DFT results

| compound | space group | functional | remark | ΔH_mix relative to PbNbO3 (Pm-3m) and SrNbO3 (Pm-3m) [meV/atom] |
|---|---|---|---|---|
| Nb2PbSrO6 | Fm-3m | r2SCAN meta-GGA | doubtful: the cell and its end members may not have kept one structure | 0.291 |